DFT results

formula  space group  method  calculated band gap Eg [eV]
Ba₄N₂IBr  R3̄m  DFT-HSE06  1.9